DFT results

RuPt (P4/nmm)
functional: HSE
density of electronic states g(E) within roughly 0.4 eV on either side of the Fermi level: 0.645 states/eV per atom

Cu2Al (I41/amd)
functional: r²SCAN
a-axis lattice constant: 3.651 Å
lattice constant c: 22.27 Å
mass per unit volume: 6.893 g/cm³
⟨d_NN⟩: 2.556 Å
minimum nearest-neighbour distance: 2.544 Å

monoclinic HfZrS2Se2 (P2/m, #10)
functional: SCAN0
computed largest energy gap near the Fermi level: 2.081 eV
computed gap between the highest occupied and lowest unoccupied levels: 2.081 eV

(0 1 0)-oriented monoclinic Ga3Al2As3Sb2 surface (Cm, #8), t_film = 4.1 Å
functional: r²SCAN
CBM depth below vacuum: 3.60 eV

(11-20)-oriented hexagonal TaAl surface (P63/mmc, #194), t_film = 8.7 Å
functional: r²SCAN
E_vac − E_F: 3.71 eV

monoclinic FeSbSe (P21/c, #14)
functional: r²SCAN
atomic volume: 18.0 Å³ per atom

InAlAsSb (Pmn21), (110) surface, 11.2 Å film
functional: PET-OMAD-S (machine-learned potential)
γ_surf: 0.49 J m⁻²

CaPd2Sn, (001) film, thickness: approx. 11 Å, indexing: ordered cell, substitution: Sr for outermost Ca
functional: r²SCAN
E_vac − E_F: 2.28 eV